First-principles data

SrCaAu2Zn (space group Imm2), +2% uniaxial strain along [001] by DFT-HSE06 => volume 25.5 Å3/atom